crystal	case	functional	remark	result
aminated m-HfO2(001) (3.8 μ-NH2 nm⁻², 3.8 μ-OH nm⁻²)	O atom (bonded to N and Hf of the surface) of adsorbed atomic O, θ = 0.95 nm⁻²	r2SCAN on r2SCAN+rVV10 geometries	the surface is metastable, as it has a lower form; at best metastable, as a reacted form is lower; a bond of the surface opens	Bader charge of O (ground state) -0.73 e; Bader charge of O (with the core hole, counting its charge) -0.39 e; adsorbate's gain of Bader electrons with the core hole (which overstates the charge transfer) 0.66
(101) face of alpha-cristobalite SiO2 carrying 4.9 hydroxyls per square nanometre as single silanols	O atom (in C4H12NO3Si; bonded to H and O; donating an H bond to O) of the adsorbed product of the step O-SiH2(NEt2)* + O3 → O-SiH2(NEtCHMe-OOOH)* (earlier: SiH2(NEt2)2 binds at O-H and loses NEt2 as HNEt2), θ = 0.61 nm⁻²	r2SCAN on r2SCAN+rVV10 geometries	the product may have lower forms; less sure, as electrons probably drifted into a level that the hole pulls down	Bader charge of O (with the core hole, counting its charge) -0.58 e; adsorbate's gain of Bader electrons with the core hole (which overstates the charge transfer) 0.08